First-principles data

Within LDA, Ti$_{2}$PdPt (Pmm2) is found to have a density of states N(E) averaged over approximately E$_{F}$ ± 0.2 eV of 1.102 states/eV per atom and a Fermi velocity averaged over the Fermi surface of 3.128 10⁵ m/s.
Within LDA, breithauptite (NiSb) is found to have a density of states N(E) averaged over approximately E$_{F}$ ± 0.2 eV of 0.477 states/eV per atom and a Fermi velocity averaged over the Fermi surface of 6.335 10⁵ m/s.
CoZrH$_{3}$ (Cmcm) (spin polarization neglected) was studied in LDA, where its density of states N(E) averaged over approximately E$_{F}$ ± 0.2 eV equals 0.504 states/eV per atom.
Within r2SCAN, TiMoN$_{2}$ (P$\bar{6}$m2) is found to have a density of states N(E) averaged over approximately E$_{F}$ ± 0.2 eV of 0.481 states/eV per atom.
Zr5C2N3 (R-3m) (-2.25% biaxial strain in the (0001) plane) was studied in MS2, where its density of states N(E) averaged over approximately E$_{F}$ ± 0.2 eV equals 0.252 states/eV per atom.
Within revTPSS, SrRu$_{2}$PbO$_{6}$ (P4/mmm) (at 2 GPa) is found to have a density of states N(E) averaged over approximately E$_{F}$ ± 0.2 eV of 1.004 states/eV per atom.
TaMo$_{3}$C$_{4}$ (Cmmm) was studied in PBEsol, where its density of states N(E) averaged over approximately E$_{F}$ ± 0.2 eV equals 0.548 states/eV per atom.
Within PBE+D3(BJ), NbMoSe$_{2}$Te$_{2}$ (P$\bar{6}$m2) (at 1.5 GPa) (remark: doubtful: the average over energy may be far from the value at the Fermi level itself, and can even change the other way) is found to have a density of states N(E) averaged over approximately E$_{F}$ ± 0.2 eV of 0.827 states/eV per atom.
Within WC, VN (P63/mmc) is found to have a density of states N(E) averaged over approximately E$_{F}$ ± 0.2 eV of 0.483 states/eV per atom, a Fermi velocity averaged over the Fermi surface of 2.682 10⁵ m/s and an energy relative to the rock-salt phase of -91.38 meV per atom.
Within revPBE, LaCo$_{2}$GeSi (I4mm) (biaxial ε$_{∥}$ = -1.5%, (110) plane) is found to have a density of states N(E) averaged over approximately E$_{F}$ ± 0.2 eV of 0.841 states/eV per atom.
Within optB86b-vdW, Ta2TiVC4 (C2/m) (+2.4% uniaxial strain along [010], other dimensions held) is found to have a density of states N(E) averaged over approximately E$_{F}$ ± 0.2 eV of 0.431 states/eV per atom.
Ti$_{4}$CrC$_{5}$ (R$\bar{3}$m) (biaxially strained by -1.5% in the (0001) plane, cell otherwise fixed) was studied in LAK, where its density of states N(E) averaged over approximately E$_{F}$ ± 0.2 eV equals 0.253 states/eV per atom and its largest atomic spin magnetic moment equals 0.000 μB.
Within PBE, Ba$_{2}$MnFeO$_{6}$ (P4/mmm) is found to have a density of states N(E) averaged over approximately E$_{F}$ ± 0.2 eV of 0.280 states/eV per atom, a spin polarisation near the Fermi level of 66.20 % and a largest atomic spin magnetic moment of 3.055 μB.
B2 CoAl (Pm$\bar{3}$m) was studied in PW91, where its density of states N(E) averaged over approximately E$_{F}$ ± 0.2 eV equals 0.390 states/eV per atom and its Fermi velocity averaged over the Fermi surface equals 3.363 10⁵ m/s.
RhCuAl$_{2}$ (P4mm) was studied in LDA, where its density of states N(E) averaged over approximately E$_{F}$ ± 0.2 eV equals 0.418 states/eV per atom and its Fermi velocity averaged over the Fermi surface equals 4.864 10⁵ m/s.
Within PBEsol, HgSn4S5 (I4/mmm) is found to have a density of states N(E) averaged over approximately E$_{F}$ ± 0.2 eV of 0.229 states/eV per atom.